Computed values

Task: estimate the r²SCAN result for an O atom (bonded to 1 In and 2 Ga; 3.53 Å from the defect) at an O vacancy (charge 0; the missing O was bonded to 1 In and 2 Ga; nearest metals Ga at 1.6 Å, Ga at 1.8 Å, In at 2.3 Å, Zn at 2.9 Å and Zn at 3.0 Å) in amorphous InGaZnO4 (remark: not checked against measurements; a learned potential made the glass; with the core hole its sign may differ).
Answer: initial-state O 1s binding-energy shift (relative to its element's mean in the defect-free film) 0.37 eV and initial-state O 1s binding-energy shift (relative to the same atom without the defect) -0.05 eV

Task: estimate the r²SCAN result for an O atom (bonded to 3 Ga; to 3 Ga and 1 Zn without the defect; 2.75 Å from the defect) at an O vacancy holding one H (charge -1; as H on metal; the missing O was bonded to 3 Ga; nearest metals Ga at 1.6 Å, Ga at 1.8 Å, Ga at 2.1 Å, Ga at 3.4 Å and Ga at 3.4 Å) in amorphous Ga-Zn oxide (Ga:Zn = 5:1) (remark: not checked against measurements; a learned potential made the glass; metals trap two of the electrons, and in HSE06 such forms are almost never as stable as charge +1; without the cell's charged background, about 0.2 eV higher per unit of positive charge; with the core hole its sign may differ).
Answer: initial-state O 1s binding-energy shift (relative to its element's mean in the defect-free film) 0.40 eV and initial-state O 1s binding-energy shift (relative to the same atom without the defect) -0.37 eV

Q: What does r²SCAN give for an O atom (bonded to 1 In, 1 Ga and 1 Zn; 2.85 Å from the defect) at an O vacancy holding one H (charge +1; as H on metal; the missing O was bonded to 1 In, 1 Ga and 1 Zn; nearest metals Ga at 1.6 Å, In at 2.1 Å, Zn at 2.4 Å, Zn at 3.2 Å and Zn at 3.3 Å) in a-InGaZnO (In:Ga:Zn = 1:1:2) (remark: not checked against measurements; a learned potential made the glass; without the cell's charged background, about 0.2 eV higher per unit of positive charge; with the core hole its sign may differ)?
A: The initial-state O 1s binding-energy shift (relative to its element's mean in the defect-free film) is 0.09 eV and the initial-state O 1s binding-energy shift (relative to the same atom without the defect) is 0.36 eV.

Q: What does r²SCAN give for an O atom (bonded to 3 Ga; 3.35 Å from the defect) at interstitial H (charge +1; as a hydroxyl; nearest metals Ga at 2.5 Å, Ga at 2.5 Å, Ga at 2.7 Å, Ga at 2.8 Å and Ga at 3.1 Å) in amorphous In-Ga oxide (In:Ga = 1:5) (remark: not checked against measurements; a learned potential made the glass; without the cell's charged background, about 0.2 eV higher per unit of positive charge; with the core hole its sign may differ)?
A: The initial-state O 1s binding-energy shift (relative to its element's mean in the defect-free film) is -0.16 eV and the initial-state O 1s binding-energy shift (relative to the same atom without the defect) is 0.18 eV.

Q: What does r²SCAN give for an O atom (bonded to 2 In and 1 Ga; to 3 In and 1 Ga without the defect; 2.85 Å from the defect) at an O vacancy (charge 0; the missing O was bonded to 2 In and 1 Ga; nearest metals Ga at 1.6 Å, In at 2.0 Å, In at 2.2 Å, Ga at 3.0 Å and In at 3.5 Å) in amorphous indium gallium oxide with an atomic In:Ga ratio of 3:1 (remark: not checked against measurements; a learned potential made the glass; with the core hole its sign may differ)?
A: The initial-state O 1s binding-energy shift (relative to its element's mean in the defect-free film) is 0.15 eV and the initial-state O 1s binding-energy shift (relative to the same atom without the defect) is 0.10 eV.

Task: estimate the r²SCAN result for an O atom (bonded to 2 In, 1 Ga and 1 Zn; 2.71 Å from the defect) at an O vacancy holding one H (charge +1; as H on metal; the missing O was bonded to 1 In and 2 Ga; nearest metals Ga at 1.8 Å, In at 2.0 Å, Ga at 2.7 Å, Zn at 3.2 Å and In at 3.3 Å) in amorphous In-Ga-Zn oxide (In:Ga:Zn = 2:1:1) (remark: not checked against measurements; a learned potential made the glass; without the cell's charged background, about 0.2 eV higher per unit of positive charge; with the core hole its sign may differ).
Answer: initial-state O 1s binding-energy shift (relative to its element's mean in the defect-free film) 0.38 eV and initial-state O 1s binding-energy shift (relative to the same atom without the defect) 0.01 eV